Calculated properties

crystal	case	functional	remark	change in work function on coating [eV]
bare (111)-oriented iridium surface	ordered monolayer of the alcohol C12H26O (R-OH → RO* + ½ H2, R = dodecyl), molecular coverage 5.24 nm⁻², 1 per periodic cell	BEEF-vdW on rev-vdW-DF2 geometries	this kind of calculation missed its lab check; such changes were mostly too negative	-1.04